Task: estimate the DFT (LDA) result for orthorhombic Ca2ZnTe2S [Immm, No. 71].
Answer: hole mass (harmonic mean over directions) 0.466 m_e

Q: What does DFT-PBEsol give for tetragonal MgZnSi2As4 [I-4, No. 82]?
A: The hole mass (harmonic mean over directions) is 0.180 m_e, the shear modulus (Hill average) is 34.12 GPa, the Young's modulus (Hill average) is 87.75 GPa, the elastic constant C11 is 102.5 GPa and the elastic constant C12 is 50.07 GPa.

Task: estimate the DFT-r2SCAN result for orthorhombic AlB4N3P2 [Imm2, No. 44].
Answer: hole mass (harmonic mean over directions) 0.428 m_e

Q: What does DFT-r2SCAN give for InGaAs2O8 [C2] (remark: doubtful)?
A: The hole mass (harmonic mean over directions) is 3.863 m_e.